Computed values

We ran collision-limit rate theory on PBE0-D3(BJ)//ωB97X-D3(BJ) on the protolytic elimination of HCl from Sc(NH₂)Cl₂ + NH₃ to form Sc(NH₂)₂Cl in the gas phase (remark: the same calculation in ωB97M-V missed its lab check on rates; no saddle was found, and the real rate may be far lower; the pair may be trapped as a complex) and found that its log10 of the upper-bound bimolecular rate constant in cm³/(molecule·s) at 100 °C (high-pressure limit) is -24.6, its log10 of the upper-bound bimolecular rate constant in cm³/(molecule·s) at 200 °C (high-pressure limit) is -21.3, its log10 of the upper-bound bimolecular rate constant in cm³/(molecule·s) at 300 °C (high-pressure limit) is -19.1 and its log10 of the upper-bound bimolecular rate constant in cm³/(molecule·s) at 400 °C (high-pressure limit) is -17.5.